Calculated properties

Task: estimate the HSE06 result for orthorhombic CsLuZnSe3 [Cmcm].
Answer: average volume per atom 30 Å³ per atom

Q: What does r²SCAN give for CaMg7Pd [P312]?
A: The formation energy per atom is -0.1 eV atom⁻¹.

Q: What does HSE06 give for cubic Cs2ZrI6?
A: The theoretical bandgap is 2.6 eV.

Task: estimate the r2SCAN+rVV10 result for RbSCN [Cm].
Answer: average volume per atom 23 Å³ per atom

Q: What does r2SCAN+rVV10 give for tetragonal HfSeI [P42/mmc]?
A: The total solar absorptance of a smooth, flat surface is 65 %, the quasi-static Q_LSPR (−ε_1/ε_2) at 633 nm is 0.00 and the R at 633 nm is 26 %.

Task: estimate the r2SCAN, for the best-conducting or the mean polarisation result for alpha-NbPd3 (remark: above a zero of ε1 at 0.77 eV that is too damped to count).
Answer: lowest plasmon energy ħω_p (highest-conductivity or averaged polarization) 9.07 eV

Q: What does r2SCAN+D3 give for Sr2CdCl4F2 [P-4m2]?
A: The theoretical bandgap is 3.9 eV.

Q: What does r²SCAN give for cubic Y2AuIn [Fm-3m]?
A: The density ρ is 8.13 g/cc, the energy relative to the most stable decomposition products is 70 meV per atom, the atomisation energy per atom is 4.24 eV atom⁻¹ and the electronic density of states at the Fermi level N(E_F) is 0.51 per eV per atom.